DFT results

- interstitial H near the interface of nitrided SiO2 on 4H-SiC(11-20), distance to interface 2 = 3.8 Å, in a-SiO2, CN(N) = 1 at q = +1, CN(Si) = 1 at q = -1: HSE06 (remark: one site in one model; shallow levels aren't counted; its depth differs with its charge) thermodynamically stable charge state with EF at the 4H-SiC valence band maximum 1 e, stable charge state for EF at the 4H-SiC conduction band minimum -1 e